Computed values

At the ωB97X-D3(BJ) level, gaseous RuH2(PF3)4⁺ (doublet, cation of: dihydridotetrakis(trifluorophosphine)ruthenium) shows a r(Ru-H) (center to ligand) of 1.618 Å, a shortest center-to-ligand Ru-P distance of 2.209 Å, a center-to-ligand d_max(Ru–P) of 2.332 Å, a bond angle ∠(H–Ru–H) of 104 degrees, a smallest ∠(H–Ru–P) of 68 degrees and a largest H–Ru–P bond angle of 177 degrees.